Computed values

Task: estimate the r2SCAN ΔSCF on r2SCAN+rVV10 geometries result for a surface Ti atom (bonded to 5 O, and to O of the adsorbate; 1.6 Å below the adsorbate-free surface's top heavy atom) beside the adsorbed product of the step O-Ti(C5Me5)(OMe)2* + H2O → O-Ti(C5Me5)(OH)(OMe)* + MeOH (earlier: Ti(C5Me5)(OMe)3 binds at O-H and loses OMe as MeOH) on (001)-oriented anatase TiO2 after surface hydroxylation (4.7 × 10¹⁴ terminal OH groups/cm²) (adsorption density 0.78 nm⁻²) (remark: its lab check passed, but had no case like this; the real surface's full reconstruction is left out; its calibration, in a metal, may not carry over; the product may have lower forms; less sure, as electrons probably drifted into a level that the hole pulls down; less sure for a transition metal in a compound).
Answer: Ti 2p3/2 binding energy (referenced to the vacuum level of the adsorbate-free surface, calibrated to one measured line) 463.50 eV